Calculated properties

Crystal; System; Method; Result
first transition state in the aqueous cleavage of the Ge-O bond of Ge(OH)3-OH by acid hydrolysis with H3O⁺; "3 further explicit waters, etchant at 1 mol/L, associative path; at this point: Ge-O forms and H transfer"; ωB97M-V/SMD//B3LYP-D4; "Wiberg bond order (WBO) of the germanium–oxygen bond to the leaving group 0.56; q_IAO(central Ge) 1.75 e; partial charge on the leaving oxygen from intrinsic atomic orbital analysis -0.76 e; Ge-O WBO (bond being formed) 0.30"
first intermediate in the aqueous cleavage of the Ge-O bond of Ge(OH)3-OSiH3 (a cluster model of SiGe's oxide) by H3PO4; "4 further explicit waters, etchant at 1 mol/L, associative path; at this point: adduct"; ωB97M-V/SMD//B3LYP-D4; "Wiberg bond order (WBO) of the germanium–oxygen bond to the leaving group 0.60; q_IAO(central Ge) 1.73 e; partial charge on the leaving oxygen from intrinsic atomic orbital analysis -1.01 e"